First-principles data

formula	symmetry	case	theory	remark	result
lithium niobite (LiNbO₂)	-	+1% biaxial strain in the (11-20) plane	DFT-PBEsol	-	minimum optical phonon frequency ω_min at the Γ point (imaginary modes negative) 64.41 cm⁻¹; direction-averaged optical dielectric constant 8.523; directionally averaged long-wavelength refractive index 2.919
TlSbO₃	R3̄, No. 148	-	DFT-PBE	-	elastic stiffness coefficient c33 2.40 GPa; elastic stiffness coefficient c44 1.83 GPa; Poisson's ratio (Voigt–Reuss–Hill average) 0.263
Sr2RuO2S2	I4/mmm	-0.75% biaxial strain in the (110) plane	DFT-PBEsol	-	computed band-gap energy 0.0 eV
HgGdCsSe₃	Cmcm, No. 63	-	PBE+U	-	net magnetic moment μ 1.2 μB/atom
NiCoTe₂	P3̄m1, No. 164	-2% uniaxial strain along [0001]	DFT-PBE	-	minimum optical phonon frequency ω_min at the Γ point (imaginary modes negative) 84.72 cm⁻¹
YScInN3	P3m1	-	DFT-PBE	-	bulk modulus K 170 GPa
TiZrBa₂O₆	P4/mmm, No. 123	-2.4% biaxial strain in the (110) plane	DFT-PBE	doubtful	strain energy Es 17.79 meV per atom
RuNbSr₂O₆	P4/mcc, No. 124	-	DFT (LDA)	-	net magnetic moment μ 0.0 μB/atom
Mg2Zn2TeSe3	Fmm2	-	DFT-PBE	-	V/N 27 Å3/atom
AlBSb₂	-	2D form	DFT-r2SCAN	-	average two-dimensional elastic modulus E2D 60.38 N/m
ReMoS₂Se₂	P6̄m2, No. 187	+1.5% uniaxial strain along [11-20], other dimensions held	PBE+D3(BJ)	-	mean nearest-neighbour (NN) spacing 2.465 Å; shortest Mo–neighbor distance in the first coordination shell 2.402 Å; largest Mo–ligand distance in the first coordination shell 2.412 Å
rock-salt ZrN	Fm-3m	+2% biaxial strain in the (001) plane, other dimensions held	DFT-PBEsol	-	mean nearest-neighbour (NN) spacing 2.276 Å; shortest N–neighbor distance in the first coordination shell 2.276 Å; largest N–ligand distance in the first coordination shell 2.321 Å
NbVC₂	P4/mmm, No. 123	-	DFT-PBE	-	computed band-gap energy 0.0 eV
Ti2Au3In3	Amm2	at 1.5 GPa	DFT-PBEsol	-	V/N 18 Å3/atom
IrMn₃N	P4̄m2, No. 115	-2.4% uniaxial strain along [100]	DFT-PBE	-	cell parameter along the c axis 3.881 Å; ρ_calc 10.84 g/cm^3; mean nearest-neighbour (NN) spacing 2.058 Å; shortest Mn–neighbor distance in the first coordination shell 1.891 Å; largest Mn–ligand distance in the first coordination shell 1.947 Å; ⟨ε⊥⟩ 0.529 %
MoSeTe	P6̄m2, No. 187	+4.5% shear strain between [11-20] and [0001]	rVV10	-	minimum optical phonon frequency ω_min at the Γ point (imaginary modes negative) 19.20 cm⁻¹